Calculated properties

Li-Ca-Ag compound Li3Ca4Ag (space group Im-3m, no. 229) by DFT (PBE) -> magnetization M 0.00 μ_B/atom
FeNbO4 (space group I-4m2) by r2SCAN+rVV10 -> ρ 4.83 g cm⁻³, energy relative to competing phases 51 meV/atom, cohesive energy per atom 6.24 eV atom⁻¹
La2BiTeI (space group R3m, no. 160) by r2SCAN+rVV10 -> mean atomic volume 40.2 Å³/atom
Na3As (space group P63cm) by HSEsol -> computed smallest direct gap 0.72 eV, ρ 2.45 g cm⁻³, energy relative to competing phases -230 meV/atom [experiment: Na3As (P63/mmc): density 2.36 g/cm³]
CoAl3O6 (cobalt aluminum oxide) (space group R3, no. 146) by r2SCAN+U -> magnetization M 0.00 μ_B/atom
MnFe3O8 (manganese iron oxide) (space group C2/m, no. 12) by r2SCAN meta-GGA -> mean atomic volume 9.4 Å³/atom
Sr-Tl compound Sr5Tl3 (space group I4/mcm, no. 140) by r2SCAN meta-GGA -> elastic shear modulus 6 GPa, Young modulus 16 GPa
Cu2BeI4 (space group I-4) by r2SCAN+rVV10 -> computed band-gap energy 2.83 eV
Zr2Br3Cl (space group P-6m2) by HSE06 hybrid DFT -> computed smallest direct gap 1.77 eV
TeBr2Cl2 (space group I-42m, no. 121) by r2SCAN+rVV10 -> magnetization M 0.00 μ_B/atom
Ac2ZnZrO6 (actinium zinc zirconium oxide) (space group R-3, no. 148) by HSE06 hybrid DFT -> formation energy from the elements -3.12 eV atom⁻¹
CrSbO4 (space group I41md, no. 109) by r2SCAN meta-GGA -> magnetization M 0.00 μ_B/atom
CoTeO4 (space group I41md, no. 109) by r2SCAN+U+rVV10 -> ρ 6.28 g cm⁻³, electronic density of states at the Fermi level N(E_F) 0.059 per eV per atom
CaCdO2 (calcium cadmium oxide) (space group P63mc, no. 186) by r2SCANh -> magnetization M 0.00 μ_B/atom
NaLiAu2P2 (space group P-3m1) by DFT (PBE) -> formation energy from the elements -0.33 eV atom⁻¹
TlSbTe2 (space group P-1, no. 2) by r2SCAN+rVV10 -> formation energy from the elements -0.21 eV atom⁻¹
Mn-Rh-Ir compound MnRhIr (space group P4mm, no. 99) by r2SCAN meta-GGA -> magnetization M 0.00 μ_B/atom
Y3AgRh2Te4 (space group I-42d) by r2SCAN+rVV10 -> mean atomic volume 23.2 Å³/atom
Ta2VO6 (space group P42/mnm) by HSE06 hybrid DFT -> magnetization M 0.00 μ_B/atom
Pa3UN6 (protactinium uranium nitride) (space group R3, no. 146) by DFT (PBE) -> maximum local magnetic moment 1.37 μB, volume magnetization μ_0M 0.23 T, magnitude of the spin polarization at the Fermi level 93 %, E(lowest non-FM order) − E(FM) 30 meV per magnetic atom
SbO2F (space group Pnma) by r2SCAN+rVV10 -> bulk modulus B_0 60 GPa
CaEu3Se4 (calcium europium selenide) (space group Cmmm, no. 65) by r2SCAN+rVV10 -> ρ 6.11 g cm⁻³, energy relative to competing phases 10 meV/atom, cohesive energy per atom 4.87 eV atom⁻¹, electronic density of states at the Fermi level N(E_F) 0.22 per eV per atom
VCr2Ge (vanadium chromium germanide) (space group P42/mmc, no. 131) by r2SCAN meta-GGA -> bulk modulus B_0 124 GPa
PaTiSe4 (protactinium titanium selenide) (space group P2/m, no. 10) by r2SCAN+rVV10 -> formation energy from the elements -1.40 eV atom⁻¹
CaOsSb (calcium osmium antimonide) (space group Pnma, no. 62) by r2SCAN meta-GGA -> elastic shear modulus 43 GPa, Young modulus 115 GPa
ordered Sr0.5Ca0.5F2 (space group Pnma, no. 62) by r2SCAN meta-GGA -> mean atomic volume 13.8 Å³/atom
ZnCrO4 (zinc chromium oxide) (space group I-4, no. 82) by r2SCAN+U -> computed smallest direct gap 2.87 eV
ZnMn2O3 (zinc manganese oxide) (space group Imm2, no. 44) by r2SCAN meta-GGA -> computed smallest direct gap 0.57 eV
CrSnF4 (chromium tin fluoride) (space group I4/mcm, no. 140), start: HSE06 by DFT (HSE06) -> HSE06 starting-point band gap for G0W0 2.92 eV
La-Co compound LaCo (space group R-3m, no. 166), double counting: fixed, kelvin: 600 by PBEsol+DMFT at 600 K with a fixed double counting -> smaller of the magnetic-ion shares of the valence and conduction band edge states in DMFT, taken as 0 when no gap exists or a wide band sets it 0.0 %
Li-Co-Sn compound LiCo2Sn (space group Fm-3m, no. 225) by r2SCAN meta-GGA -> mean atomic volume 13.7 Å³/atom
NaMnO2 (sodium manganese oxide) (space group Cm, no. 8) by r2SCAN+U -> bulk modulus B_0 101 GPa